Computed values

K2Hf2As2O (I4/mmm) | DFT-r2SCAN | density 6.11 g/cm³ | energy above competing phases 31 meV/atom | cohesive energy 4.70 eV/atom | states at Fermi level 0.48 per eV per atom
Na3MgSbO5 (C2/m) | DFT-r2SCAN | density 4.32 g/cm³ | energy above competing phases 15 meV/atom | cohesive energy 4.23 eV/atom
Eu(OH)3 (europium trihydroxide) (Pmn21) | r2SCAN+rVV10 | density 4.78 g/cm³ | energy above competing phases 27 meV/atom | cohesive energy 4.42 eV/atom; vs experimental value: Eu(OH)3 (P63/m): density = 5.37 g/cm³
LiLa2OsO6 (R-3) | DFT-r2SCAN | density 7.75 g/cm³ | energy above competing phases 10 meV/atom | cohesive energy 6.17 eV/atom
CoNbTe2 (Cmce) | DFT-r2SCAN | density 7.08 g/cm³ | energy above competing phases 36 meV/atom | cohesive energy 4.30 eV/atom | states at Fermi level 0.49 per eV per atom
SrB2O4 (strontium metaborate) (Pbcn) | DFT-r2SCAN | density 3.34 g/cm³ | energy above competing phases 7 meV/atom | cohesive energy 6.56 eV/atom
Cs2(N3)Br (P4/mmm) | r2SCAN+rVV10 | density 3.87 g/cm³ | energy above competing phases 28 meV/atom | cohesive energy 3.74 eV/atom
HgCo(SeCN)4 (cobalt mercury tetraselenocyanate) (I-4) | DFT-r2SCAN | density 3.64 g/cm³ | energy above competing phases 357 meV/atom | cohesive energy 4.39 eV/atom
LaNi2H7 (Amm2) | DFT-PBEsol | density 5.83 g/cm³ | states at Fermi level 0.11 per eV per atom
Na2Nb4O11 (C2/m) | DFT-r2SCAN | density 4.92 g/cm³ | energy above competing phases 60 meV/atom | cohesive energy 6.23 eV/atom; vs experimental value: Na2Nb4O11 (C2/c): density = 4.75 g/cm³ (directly measured density)
KVWBr6 (R3) | r2SCAN+rVV10 | density 4.81 g/cm³ | energy above competing phases 137 meV/atom | cohesive energy 3.58 eV/atom
TbNiGa (P-62m) | DFT-PBE | density 8.78 g/cm³ | energy above competing phases 12 meV/atom | states at Fermi level 0.91 per eV per atom
CsCrO2 (Pnma) | DFT-r2SCAN | density 4.79 g/cm³ | energy above competing phases 147 meV/atom | cohesive energy 4.35 eV/atom | states at Fermi level 0.22 per eV per atom
orthorhombic CaMoO3 | r2SCAN+U | density 5.09 g/cm³ | energy above competing phases -20 meV/atom; vs experimental value: density = 5.171 g/cm³ (perovskite type, X-ray cell volume)
Ca3Al6(BO3)8 (R32) | DFT-r2SCAN | density 2.83 g/cm³ | cohesive energy 6.52 eV/atom
LiFe2O2N (Cmc21) | DFT-PBE | density 3.98 g/cm³ | energy above competing phases 200 meV/atom | cohesive energy 4.78 eV/atom
VBO3 (vanadium(III) borate) (C2/c) | DFT-PBE | density 4.34 g/cm³ | cohesive energy 6.46 eV/atom
AlCrF5 (C2/c) | r2SCAN+rVV10 | density 3.53 g/cm³ | energy above competing phases 42 meV/atom | cohesive energy 5.09 eV/atom
CuAlS2 (P3m1) | DFT-r2SCAN | density 3.91 g/cm³ | energy above competing phases 138 meV/atom | cohesive energy 4.18 eV/atom; vs experimental value: CuAlS2 (I-42d): density = 3.45 g/cm³
NaFe2(PO4)2 (Pmma) | r2SCAN+U | density 3.75 g/cm³ | energy above competing phases 52 meV/atom | states at Fermi level 0.20 per eV per atom
LaGa2(BO3)3 (P321) | DFT-r2SCAN | density 4.96 g/cm³ | energy above competing phases 27 meV/atom | cohesive energy 6.24 eV/atom
(SF2)(CSOF4) (P1) | r2SCAN+D4 | density 2.13 g/cm³
Fe9S8 (Fm-3m) | DFT-r2SCAN | density 4.37 g/cm³ | energy above competing phases 35 meV/atom | cohesive energy 4.34 eV/atom | states at Fermi level 0.25 per eV per atom
UOs2Be2 (I4/mmm) | DFT-r2SCAN | density 14.52 g/cm³ | cohesive energy 6.01 eV/atom | states at Fermi level 0.798 per eV per atom
VO2F (Cc) | r2SCAN+U+rVV10 | density 3.66 g/cm³ | energy above competing phases 52 meV/atom
LuNbO4 (lutetium orthoniobate) (Cmcm) | DFT-PBE | density 5.70 g/cm³ | energy above competing phases 98 meV/atom | cohesive energy 6.96 eV/atom
BaZnF4 (barium zinc fluoride) (Cmcm) | r2SCAN+rVV10 | density 5.49 g/cm³ | cohesive energy 4.66 eV/atom
Li2FeN2 (Ibam) | r2SCAN+rVV10 | density 3.25 g/cm³ | energy above competing phases 39 meV/atom | cohesive energy 4.01 eV/atom
Ca5Mn4O10 (C2) | r2SCAN+U | density 3.93 g/cm³
TiF2 (titanium(II) fluoride) (Amm2) | r2SCAN+U | density 4.09 g/cm³ | energy above competing phases 206 meV/atom; vs experimental value: TiF2 (phase not stated): density = 3.79 g/cm³ (powder, 298 K)
Mn2O(AsO4) (C2/c) | r2SCAN+U | density 4.56 g/cm³ | energy above competing phases 34 meV/atom
Y2Cu6Be9Al2 (R-3m) | DFT-PBE | density 5.00 g/cm³ | energy above competing phases 73 meV/atom | cohesive energy 3.87 eV/atom | states at Fermi level 0.34 per eV per atom